Calculated properties

formula & theory & remark & harmonic Gibbs free energy of adsorption at 10 Pa and 200 °C [eV] & harmonic Gibbs free energy of adsorption at 10 Pa and 300 °C [eV] & harmonic Gibbs free energy of adsorption at 10 Pa and 400 °C [eV] \\
\hline
SiHF3 adsorbed on Si-terminated tetragonal MoSi2(112) & rev-vdW-DF2 & this method missed its lab check on binding energies & 0.86 & 1.08 & 1.29 \\
MoOI$_2$(ads) on Mo(110) & rev-vdW-DF2 & this method missed its lab check on binding energies; some starts fell apart, so it may be short-lived & -4.71 & -4.41 & -4.10 \\